Calculated properties

Formula & System & Functional & Remark & Result \\
\hline
amorphous SiO2 with 4.1 OH per nm² & band of the antisymmetric C-H stretch of CH3 bonded to O (4 modes per cell) at the reacting site after the step O-H* + Si(nPr)(OMe)3 → O-Si(nPr)(OMe)2* + MeOH, 1.5 nm² cell & DFT (PBEsol) & such values missed their lab check in r2SCAN+rVV10; one small patch, and a learned potential made the glass; the product may have lower forms & harmonic band position averaged over modes with intensities as weights 3024 1/cm \\
Si(111) with 100% of its topmost atoms present as Si–H (one H each) & band of the bend of SiH bonded to three Si (10 modes per cell) at the reacting site before the step Si-H* + SiMe3(NMe2) → Si-SiMe3* + HNMe2, slab model with a cell area of 1.2 nm² & r²SCAN+rVV10 & - & harmonic band position averaged over modes with intensities as weights 625 1/cm; harmonic wavenumber after deuteration (H → D) 466 1/cm \\